Simulation summary

| crystal | symmetry | system | theory | remark | result | measured |
|---|---|---|---|---|---|---|
| Mn2NiGaN | P4/mmm | +5.4% shear strain between [001] and [100] | vdW-DF-cx | - | theoretical band gap 0.00 eV | - |
| BaCaW2O8 | I-4 | - | LDA | doubtful | electron effective mass 2.01 electron masses | - |
| AlPN$_{2}$ | No. 187 | - | vdW-DF-cx | doubtful | mean Fermi velocity 4.799 10⁵ m/s | - |
| W$_{4}$S$_{7}$Se | No. 6 | - | GFN1-xTB (tight binding) | - | volume 17.3 Å³ per atom | - |
| Ni6Ge2P | P-62m | at 2 GPa | PBEsol | - | lattice constant a 6.084 Å; lattice constant c 3.157 Å; density 8.669 g/cm³; mean distance to the nearest neighbour 2.273 Å; shortest distance from Ni to its first shell of neighbours 2.201 Å; longest distance from Ni to its first shell of neighbours 2.716 Å | - |
| manganese dichloride | No. 12 | - | rev-vdW-DF2 | - | formation energy -1.17 eV per atom | MnCl2 (R-3m): formation enthalpy = -112 kcal/mol, or -1.619 eV/atom (298 K) |
| Pb$_{2}$HfTiO$_{6}$ | No. 25 | under uniaxial strain of +1.5% in the [010] direction | PBE | - | lattice constant a 4.047 Å; lattice constant b 8.132 Å; lattice constant c 4.245 Å; density 8.756 g/cm³; mean distance to the nearest neighbour 2.060 Å; shortest distance from Ti to its first shell of neighbours 1.766 Å | - |
| Cd$_{2}$HgZnS$_{4}$ | No. 156 | (0001)-plane biaxial strain: -0.8% | PET-OMAD-S (machine-learned potential) | - | energy relative to the unstrained cell 0.853 meV/atom; mean in-plane stress, positive in tension -0.756 GPa | - |